Simulation summary

## BaZnGa2Ge (Imm2)
r2SCAN results
interband ε2 (3 eV): 19
interband ε2 (5 eV): 6.3

## RhY<sub>3</sub> (#62)
r2SCAN results
states at the Fermi level: 0.91 per eV per atom

## Cu<sub>3</sub>NiO<sub>9</sub>P<sub>2</sub> (#14)
r2SCAN+U results
bulk over shear modulus: 2.10
longitudinal sound speed: 6.54 km/s
transverse sound speed: 3.53 km/s
mean sound speed: 3.94 km/s
Debye temperature: 534 K
minimum lattice thermal conductivity: 1.6 W/(m K)

## YAgCsBr<sub>6</sub> (#5)
r2SCAN+rVV10 results
net moment: 0.00 μB/atom